Calculated properties

[HSE06 hybrid DFT] 2H-tungsten diselenide, substitutional Pt impurity at the W site: distance from the Pt atom to its nearest neighbour, Se (charge +1) = 2.42 Å, displacement of the Pt atom from the lattice site (charge +1) = 0.60 Å, distance from the Pt atom to its nearest neighbour, Se (charge 0) = 2.43 Å, displacement of the Pt atom from the lattice site (charge 0) = 0.67 Å, distance from the Pt atom to its nearest neighbour, Se (charge -1) = 2.41 Å, displacement of the Pt atom from the lattice site (charge -1) = 0.68 Å